DFT results

C (Fd-3m), Mo at a substitutional site, charge 0, spin 1, about Td symmetry, nucleus: C with 3 C at 1.50 Å and 1 Mo at 1.86 Å, 1.86 Å from the atom with the most spin, mean of 4 alike
functional: hybrid DFT (HSE06)
¹³C Fermi contact term a: -14.0 MHz
anisotropic ¹³C HFC A_aniso (A∥ = A_iso + 2A_aniso): 0.12 MHz
atomic spin population (Voronoi partitioning): 0.031 electrons
s-orbital spin population in the atom's PAW sphere: -0.004 electrons
PAW-sphere p spin population of the atom: -0.026 electrons